- low-cristobalite SiO2(101) (single-silanol coverage: 4.9 nm⁻²), band of the Si-O stretch of OH bonded to Si and Zn (one mode per cell) at the reacting site before the step Zn-O-H* + Hf(NMe2)4 → Zn-O-Hf(NMe2)3* + HNMe2 (earlier: ZnMe2 binds at O-H and loses Me as CH4, then H2O replaces the grafted group's Me with OH, releasing CH4), lateral cell size 1.6 nm²: r2SCAN+rVV10 (remark: not checked against measurements) infrared intensity (per cell, field normal to the surface) 39 km/mol
- β-Si3N4(0001) with NH2 and NH coverages of 6.0 and 6.0 nm⁻², band of the C-O stretch of CO bonded to Ru (the higher in wavenumber of 2 such; one mode per cell) at the reacting site after the step Ru(dmbd)(CO)3 → Ru(dmbd)(CO)2* + CO (dmbd = 2,3-dimethylbutadiene), lateral cell size 1.5 nm²: DFT-PBEsol (remark: not checked against measurements; the product may have lower forms) infrared intensity (per cell, field normal to the surface) 0.8 km/mol
- clean (2 × 1) Si(001) surface, band of the wag of GeH2 bonded to two Ge (one mode per cell) at the reacting site after the step Ge2H6(g) → Ge2H5* + H* (at the two atoms of one dimer (bare Ge and bare Ge)), lateral cell size 2.4 nm²: r2SCAN+rVV10 (remark: not checked against measurements; the product may have lower forms) infrared intensity (per cell, field normal to the surface) 4.2 km/mol
- H/Ge(100)-(2×1) at 1 ML coverage (one H on each dimerized Ge), band of the skeletal bend at Ge bonded to three Ge and N (mixed with the torsion of CH3 bonded to N; motion of the slab's own bonds; one mode per cell) at the reacting site after the step Ge-H* + SiMe3(NMe2) → Ge-NMe2* + SiHMe3, lateral cell size 1.3 nm²: rev-vdW-DF2 (remark: not checked against measurements; the product may have lower forms) infrared intensity (per cell, field normal to the surface) 0.0 km/mol
- bare Mo(110), band of the antisymmetric deformation of CH3 bonded to three Mo (mixed with the umbrella of CH3 bonded to three Mo; the lower in wavenumber of 2 such; one mode per cell) at the reacting site before the step Me* → CH2* + H* (earlier: Me is adsorbed alone), 1.1 nm² cell: DFT-PBEsol (remark: not checked against measurements) infrared intensity (per cell, field normal to the surface) 20 km/mol
- amorphous InGaZnO4 with 6.9 OH/nm², band of the Ga-O stretch of O bonded to Ga and W (one mode per cell) at the reacting site before the step O-WF5* + H2O → O-WF4(OH)* + HF (earlier: WF6 binds at O-H and loses F as HF), lateral cell size 1.2 nm²: r2SCAN+rVV10 (remark: not checked against measurements; one small patch, and a learned potential made the glass; less sure, as it couples to atoms that were held) infrared intensity (per cell, field normal to the surface) 6.9 km/mol
- hydroxylated (-111)-oriented monoclinic HfO2 surface with 2.3 × 10¹⁴ terminal and 2.3 × 10¹⁴ bridging OH per cm², band of the O-H stretch of OH bonded to two Hf (one mode per cell) at the reacting site after the step O-MoF5* + H2O → O-MoF4(OH)* + HF (earlier: MoF6 binds at O-H and loses F as HF), lateral cell size 1.3 nm²: DFT-PBEsol (remark: not checked against measurements; other bonds also changed, which the equation doesn't show; the product may have lower forms) infrared intensity (per cell, field normal to the surface) 20 km/mol
- Ru(0001) with 0.25 ML of O in hcp hollows, (2×2), band of the Ru-O stretch of O bonded to three Ru and Si (one mode per cell) at the reacting site after the step SiMe3(NMe2) → SiMe3* + NMe2*, lateral cell size 1.0 nm²: r2SCAN+rVV10 (remark: not checked against measurements; the product may have lower forms) infrared intensity (per cell, field normal to the surface) 0.0 km/mol